Simulation summary

HISS run on hexagonal MoSnS2Se2 [P-6m2], in the unit cell of TiMoS2Se2 finished: calculated band-gap energy = 0.82 eV
PBEsol run on monoclinic ScSb2S4Br [C2/m] (remark: doubtful: it relaxed to a cell whose proportions differ from the given one's by over 8%) finished: average volume per atom = 23.0 Å3/atom